When Al$_3$NiRu$_2$ (space group P$\bar{3}$m1, #164) (ε$_{biax}$ = +3% in the (0001) plane) is calculated with GGA-PBEsol (remark: without LO-TO splitting), the top zone-centre optical mode is 375 cm-1.
When Sc$_2$N (space group R$\bar{3}$m, #166) is calculated with HSEsol (remark: without LO-TO splitting), the top zone-centre optical mode is 497 cm-1.
We ran PET-OMAD-S (machine-learned potential) on AlMo$_3$W$_3$Ta (space group R3, #146) (remark: without LO-TO splitting) and found that its top zone-centre optical mode is 325 cm-1.
We ran r2SCAN+D3(BJ) on indium bismuthide (space group P4/nmm, #129) (remark: without LO-TO splitting) and found that its top zone-centre optical mode is 137 cm-1.
We ran PET-MAD-S 1.6 (machine-learned potential) on AlGaInSb$_3$ (space group Cc, #9) (remark: without LO-TO splitting) and found that its top zone-centre optical mode is 308 cm-1.
When Zn$_2$AgY$_3$ (space group P4/mmm, #123) is calculated with HSE (remark: without LO-TO splitting), the top zone-centre optical mode is 148 cm-1.
We ran GGA-PBEsol on RhNb$_3$ (space group Fm$\bar{3}$m, #225) (remark: without LO-TO splitting) and found that its top zone-centre optical mode is 229 cm-1.
When HgKCsF$_6$ (space group P3m1, #156) is calculated with HSE (remark: without LO-TO splitting), the top zone-centre optical mode is 458 cm-1.